crystal & functional & remark & log10(k$_{f}$/s⁻¹) at 200 °C & log10(k$_{f}$/s⁻¹) at 300 °C & log10(k$_{f}$/s⁻¹) at 400 °C & lg(k$_{rev}$/s⁻¹) at 300 °C, site-normalised, unit coverages \\
\hline
the reaction CH3CNHC* → CH3CNC* + H* on Ru(10-15) & harmonic transition-state theory on RPBE//rev-vdW-DF2 & - & 1.2 & 3.3 & 4.7 & 0.8 \\
the reaction MoOCl* → MoCl* + O* on Mo(111) & harmonic transition-state theory on r2SCAN+rVV10//rev-vdW-DF2 & the same calculation in rev-vdW-DF2 missed its lab check on barriers & 4.0 & 5.5 & 6.7 & 6.6 \\